compound, space group, system, theory, remark, work function Φ [eV]
tetragonal MoAl4(001) surface, I4/m, film thickness 10.5 Å, TM, -, 4.46
hexagonal Na6AsBi(11-20) surface, P-6m2, film thickness 13.1 Å, DFT-PBEsol, doubtful, 3.49